First-principles data

gas-phase dissociative electron attachment e⁻ + IrCp(vtms)(CO) → Ir(vtms)(CO) + Cp⁻, vtms: vinyltrimethylsilane / PBE0-D3(BJ)//ωB97X-D3(BJ) (remark: not checked against measurements) / thermochemical threshold energy at 0 K: 2.34 eV
diamond cubic elemental silicon (space group Fd-3m, cubic), interstitial lithium atom, charge state +1 / PBEsol (partly with r2SCAN force constants) + T-matrix (remark: not checked against measurements) / lowest resonant phonon-scattering frequency (sharp or broad, from the scattering phase shifts): 6.4 THz